{"formula": "Zr2IrCu", "sg": "P21/m", "xc": "r²SCAN", "field gradient Vzz (Ir) [×10²¹ V/m²]": 28.2, "field gradient's asymmetry (Ir)": 0.48, "quadrupole coupling size (Ir) [MHz]": 556, "highest NQR line (Ir) [MHz]": 288}
{"formula": "AuHf3N2", "sg": "P63/mmc", "case": "197Au Mössbauer spectrum", "xc": "r²SCAN", "quadrupole splitting (Au) [mm/s]": -5.39, "field gradient Vzz (Au) [×10²¹ V/m²]": -50.8, "field gradient's asymmetry (Au)": 0.00}
{"formula": "Sr5Au2Ga", "sg": "I4/mcm", "xc": "r²SCAN", "quadrupole coupling size (Ga) [MHz]": 2.53, "highest NQR line (Ga) [MHz]": 1.26}
{"formula": "beryllium diphosphide", "sg": "P41212", "xc": "HSE06 + spin-orbit coupling", "undoped conductivity over relaxation time (a, 900 K) [×10¹⁸ per Ω m s]": 1.9e-05, "undoped conductivity over relaxation time (c, 900 K) [×10¹⁸ per Ω m s]": 3.2e-05}
{"formula": "C14 TaCo2", "sg": "P63/mmc", "xc": "r2SCAN + spin-orbit coupling", "magnetic anisotropy constant [MJ/m³]": -3.10, "magnetic anisotropy energy [meV per magnetic atom]": -0.37}
{"formula": "Bi2In4S9(001) [P21/m] contacted by HfRu(110) [Pm-3m]", "xc": "r2SCAN+rVV10 with HSE06 band edges", "remark": "this method failed a lab check: a barrier's change between two metals on one substrate", "electron barrier [eV]": 0.23}
{"formula": "Rb2CrCl4", "sg": "I4/mmm", "xc": "r²SCAN", "magnon bandwidth [meV]": 143, "spin wave stiffness [meV Å²]": 97, "exchange stiffness [pJ/m]": 0.78}
{"formula": "MnPt2Au", "sg": "P4/mmm", "xc": "r²SCAN", "field gradient Vzz (Pt) [×10²¹ V/m²]": -5.28, "field gradient's asymmetry (Pt)": 0.28}
{"formula": "Mo3Te2S4", "sg": "P3m1", "case": "mobile holes (h⁺)", "xc": "r2SCAN + spin-orbit coupling", "remark": "The undoped crystal's own electrons and holes change the coefficient by 10 μV/K or more up to 10²⁰ per cm³ at 300 K, up to 10²¹ at 600 K and up to 10²¹ at 900 K, and the second set's often at heavier doping and lower temperature too. Those values, of which some even have their sign reversed, hang on the overlap, and on giving electrons and holes the same relaxation time. r2SCAN can close a real gap. HSE06 gives these bands no gap", "highest power factor over relaxation time (300 K) [×10¹⁰ W/(m K² s)]": 2.3, "highest power factor over relaxation time (600 K) [×10¹⁰ W/(m K² s)]": 3.9, "highest power factor over relaxation time (900 K) [×10¹⁰ W/(m K² s)]": 4.0}
{"formula": "Mo2Co3Ga", "sg": "P63/mmc", "xc": "r2SCAN + spin-orbit coupling", "magnetic anisotropy constant [MJ/m³]": -2.38, "magnetic anisotropy energy [meV per magnetic atom]": -0.38}
{"formula": "V6O5F19", "sg": "P1", "xc": "r2SCAN+U+rVV10", "energy above hull [meV/atom]": 15}
{"formula": "Ca2Ge3O8", "sg": "C2/m", "case": "Ge(i) center", "xc": "r2SCAN with HSE06 band edges", "remark": "further charges may be stable", "transition level above valence band (+1/-2) [eV]": 4.18, "transition level below conduction band (+1/-2) [eV]": 0.88}
{"formula": "molybdenum dinitride", "sg": "P63/mmc", "case": "O(N) center", "xc": "HSE06", "transition level above valence band (+1/0) [eV]": 0.82, "transition level below conduction band (+1/0) [eV]": 0.76, "transition level above valence band (0/-1) [eV]": 0.92, "transition level below conduction band (0/-1) [eV]": 0.66}
{"formula": "Ca5Pd2Au2", "sg": "Cmce", "case": "Au-197 Mossbauer data", "xc": "r²SCAN", "quadrupole splitting (Au) [mm/s]": 0.20, "field gradient Vzz (Au) [×10²¹ V/m²]": 1.85, "field gradient's asymmetry (Au)": 0.29}
{"formula": "AuAsAt", "sg": "P-1", "xc": "r2SCAN+rVV10", "field gradient Vzz (Au) [×10²¹ V/m²]": 17.1, "field gradient's asymmetry (Au)": 0.68, "quadrupole coupling size (Au) [MHz]": 226, "highest NQR line (Au) [MHz]": 121}
{"formula": "YCoBC", "sg": "P4/nmm", "xc": "r2SCAN + spin-orbit coupling", "orbital moments (spins along c, Y) [μB]": 0.000, "orbital moments (spins along c, Co) [μB]": 0.058, "orbital moments (spins along a, Y) [μB]": -0.003}
{"formula": "MnAuBr4", "sg": "P-1", "xc": "r2SCAN+U+rVV10", "mean electron effective mass [electron masses]": 0.99}
{"formula": "CaYCuTe2Se", "sg": "Cmcm", "xc": "r2SCAN + spin-orbit coupling", "remark": "The undoped crystal's own electrons and holes change the coefficient by 10 μV/K or more up to 10¹⁹ per cm³ at 900 K, and the second set's often at heavier doping and lower temperature too. Those values hang on the gap, and on giving electrons and holes the same relaxation time. r2SCAN usually makes a gap too narrow. HSE06 gives these bands a gap of 1.01 eV", "undoped Seebeck coefficient (c, 300 K) [μV/K]": 519}
{"formula": "YPt2O6", "sg": "P-31m", "xc": "HSE06", "theoretical band gap [eV]": 0.25}
{"formula": "rhombohedral lanthanum aluminate", "case": "V(Al) center", "xc": "r²SCAN", "transition level above valence band (0/-3) [eV]": 0.31}
{"formula": "AgCrS2", "sg": "P63/mmc", "xc": "r2SCAN + spin-orbit coupling", "orbital moments (spins along c, Cr) [μB]": -0.011, "orbital moments (spins along a, Cr) [μB]": -0.019}
{"formula": "Sc6AuGa5", "sg": "Cmmm", "case": "Au-197 Mossbauer data", "xc": "r²SCAN", "quadrupole splitting (Au) [mm/s]": 0.12, "field gradient Vzz (Au) [×10²¹ V/m²]": 1.02, "field gradient's asymmetry (Au)": 0.89}
{"formula": "a-La0.4O0.6", "case": "C(La) center, mean over sites", "xc": "HSE06", "remark": "this method failed its lab check; a learned potential made the glass", "effective correlation energy U (charge 0) [eV]": -1.93}
{"formula": "Mg2AuGe", "sg": "P4/mmm", "case": "Au-197 Mossbauer data", "xc": "r²SCAN", "quadrupole splitting (Au) [mm/s]": 0.07}
{"formula": "GdCoOsSi2", "sg": "I-4m2", "case": "Os-189 Mossbauer data", "xc": "r²SCAN", "quadrupole coupling (Os) [mm/s]": 3.47, "field gradient Vzz (Os) [×10²¹ V/m²]": 4.88, "field gradient's asymmetry (Os)": 0.01}
{"formula": "LaPtGaSi", "sg": "Cmcm", "xc": "r²SCAN", "field gradient Vzz (Pt) [×10²¹ V/m²]": -0.90, "field gradient's asymmetry (Pt)": 0.68}
{"formula": "YTiCo4", "sg": "F-43m", "xc": "r²SCAN", "spin wave stiffness [meV Å²]": 740, "exchange stiffness [pJ/m]": 13}
{"formula": "KMnH2Cl8", "sg": "P-1", "xc": "r2SCAN+U+rVV10", "electron mass within layers [m_e]": 3.4, "electron density of states mass [m_e]": 3.9, "effective density of conduction states at 300 K [per cm³]": 1.9e+20, "distance to the next conduction band of its spin [eV]": 0.69, "distance to the conduction bottom of the other spin [eV]": 2.44, "hole mass [m_e]": 5.9}
{"formula": "Sr5Mo2N7", "sg": "P-1", "case": "O(N) center, site 2i at 0.47 0.35 0.42, in the growth that favours it most", "xc": "r2SCAN with HSE06 band edges", "remark": "further charges may be stable", "formation energy with Fermi level at valence band top (charge +1) [eV]": -0.35}
{"formula": "CaPt3AuB", "sg": "P6/mmm", "xc": "r²SCAN", "field gradient Vzz (Pt) [×10²¹ V/m²]": -21.4, "field gradient's asymmetry (Pt)": 0.52, "field gradient Vzz (Au) [×10²¹ V/m²]": -28.1, "field gradient's asymmetry (Au)": 0.00, "quadrupole coupling size (Au) [MHz]": 371, "highest NQR line (Au) [MHz]": 186}
{"formula": "Cu55Zr45 amorphous alloy", "xc": "r²SCAN", "remark": "a learned potential made the glass; the density missed its lab check", "Young's modulus [GPa]": 72.585, "mean coordination by solid-angle shells": 12.067, "mean bond length by solid-angle shells [Å]": 2.869}
{"formula": "Pd8AuSn6", "sg": "R-3", "xc": "r²SCAN", "field gradient Vzz (Au) [×10²¹ V/m²]": 17.6, "field gradient's asymmetry (Au)": 0.00, "quadrupole coupling size (Au) [MHz]": 232, "highest NQR line (Au) [MHz]": 116}